First-principles data

At the r²SCAN+rVV10 level, a neutral S vacancy (site 3 of 3) in Ba6PtS5 (C2/m) (36-atom cell, from the pure elements) (remark: doubtful: it includes the strain energy of another functional's geometry) shows an E_f of 5.18 eV.

According to r²SCAN+SOC, a neutral Cu vacancy defect (Vac_{Cu}) in rhombohedral intermetallic MgSc4PtCu2 (R-3m) (vs. pure elements, 32 atoms/cell) (remark: doubtful: it includes the strain energy of another functional's geometry) has an E_f of 1.27 eV.

According to PBEsol, a neutral Te vacancy defect (Vac_{Te}) (site 6 of 10) in triclinic Ge2Bi2Te5 (P1) (vs. pure elements, 36 atoms/cell) has an E_f of 1.42 eV.

According to PBEsol, a neutral N vacancy (next to 4 Hf and 2 Y) in Y2HfN3 (I4/mmm) (30-atom cell, from the pure elements) has an E_f of 3.63 eV.

According to r²SCAN+rVV10+SOC, a neutral W vacancy in a sheet of WMoSeTe3 (36-atom cell, from the pure elements) (remark: doubtful: it includes the strain energy of another functional's geometry) has an E_f of 3.64 eV.

At the AM05 level, neutral H at an interstitial site (H_{i}) in tetragonal bismuth tungstate (P42/mnm) (vs. pure elements, 36 atoms/cell) (remark: doubtful: it includes the strain energy of another functional's geometry) shows an E_f of 2.57 eV.

At the PBEsol level, a neutral Ag vacancy defect (Vac_{Ag}) (site 1 of 2) in rhombohedral Ag2NaSbBr6 (R3) (vs. pure elements, 30 atoms/cell) shows an E_f of 0.68 eV.

According to r²SCAN, the neutral Al self-interstitial (Al_{i}) in orthorhombic intermetallic YGa4Al (Pmma) (vs. pure elements, 48 atoms/cell) (remark: doubtful: it includes the strain energy of another functional's geometry) has an E_f of 0.00 eV.